Formula	Symmetry	System	Functional	Remark	Result
tetragonal Sn₂ZnLa₃	P4/mmm	-	GGA-PBEsol	-	density of states within about 0.2 eV of the Fermi level 0.943 states/eV per atom; shear modulus (Hill average) 19.10 GPa; Young's modulus (Hill average) 51.26 GPa; elastic constant C11 62.02 GPa; elastic constant C12 41.91 GPa; elastic constant C13 55.28 GPa
BaMg2Au2	I4/mmm	-	rSCAN	-	density of states within about 0.2 eV of the Fermi level 0.439 states/eV per atom
tetragonal Ca₃SrS₄	P4/mmm	+1.5% uniaxial deformation along [110], cell otherwise fixed	r²SCAN	-	lowest optical phonon at the zone centre (negative if imaginary) 74.75 cm⁻¹; mean electronic relative permittivity 4.474; long-wavelength refractive index (mean over directions) 2.115
Cs3RbN6Br2	P4	-	SCAN+rVV10	-	electron effective mass 0.72 electron masses
orthorhombic TiHf₂N₃	Immm	-	GGA-PBEsol	-	formation energy -1.87 eV per atom
hexagonal TiO	P-6m2	-	GGA-PBEsol	-	density of states within about 0.4 eV of the Fermi level 0.098 states/eV per atom
La6TeS12	R-3	-	PET-OMat-S (machine-learned potential)	-	bulk modulus 54 GPa
Mn2CoSn	F-43m	+2% biaxial strain in the (111) plane, other dimensions held	HSE	-	theoretical band gap 0.00 eV
trigonal WNbSSe₃	P3m1	-	BEEF-vdW	-	volume 22.3 Å³ per atom
MgTi2Sn	P4/mmm	-	DFT-LDA	-	density of states within about 0.2 eV of the Fermi level 1.062 states/eV per atom; mean Fermi velocity 2.939 10⁵ m/s
trigonal Lu₂H₂ClI₃	P3m1	-	r2SCAN+D3(BJ)	-	formation energy -1.59 eV per atom
trigonal NbTaSSe₃	P3m1	-	rVV10	without LO-TO splitting	highest zone-center phonon 341 cm⁻¹
hexagonal AlNaAsH	P6₃mc	+2% uniaxial strain parallel to [11-20]	GGA-PBEsol	-	volume 18.6 Å³ per atom
NbRuRhCu	Pmmm	-	r²SCAN	-	density 10.68 g/cm³; mean distance to the nearest neighbour 2.648 Å; lattice constant a 3.545 Å; lattice constant b 3.935 Å; lattice constant c 4.017 Å; mean distance from the Rh site to its 12 nearest neighbours 2.713 Å
orthorhombic In₄LaCa	Imm2	-1% uniaxial strain parallel to [100]	r²SCAN	-	lattice constant a 4.766 Å; lattice constant b 7.670 Å; lattice constant c 9.134 Å; density 6.348 g/cm³; mean distance to the nearest neighbour 3.076 Å; shortest distance from Ca to its first shell of neighbours 3.418 Å
monoclinic ZnSbO₂I	P2₁/m	-	GGA-PBEsol	-	elastic Debye temperature 223.0 K
D022 TiAl3	I4/mmm	-	HSE	-	density of states within about 0.2 eV of the Fermi level 0.316 states/eV per atom; mean Fermi velocity 6.416 10⁵ m/s
tetragonal Zn₃FeTe₄	P-42m	-	r²SCAN	-	elastic Debye temperature 216.1 K
tetragonal Ag₂RhTi	I4/mmm	pressure: 3 GPa	OFR2	-	density of states within about 0.2 eV of the Fermi level 0.426 states/eV per atom; mean Fermi velocity 3.972 10⁵ m/s
Sc3AlN4	C2/m	-	vdW-DF2	-	volume 11.3 Å³ per atom
cubic ZnCuScMg	F-43m	-	HSE	-	elastic constant C44 64.81 GPa; Poisson's ratio (Hill average) 0.249; longitudinal speed of sound in a polycrystal 5.255 km/s; transverse speed of sound in a polycrystal 3.039 km/s; elastic Debye temperature 389.5 K
MgY2Cd	P4mm	-	LDA+SOC	-	density of states within about 0.2 eV of the Fermi level 1.153 states/eV per atom
tetragonal Ni₂CoFe	P4/mmm	(001) biaxial strain, ε∥ = +2%, ε⊥ = 0	GGA-PBEsol	-	lowest optical phonon at the zone centre (negative if imaginary) 189.0 cm⁻¹
tetragonal Ga₂Ti₄VTa	I4/mmm	(001) biaxial strain, ε = -2%	r²SCAN	-	lattice constant a 5.861 Å; lattice constant c 7.472 Å; density 7.283 g/cm³; mean distance to the nearest neighbour 2.790 Å; shortest distance from Ga to its first shell of neighbours 2.790 Å; longest distance from Ga to its first shell of neighbours 2.930 Å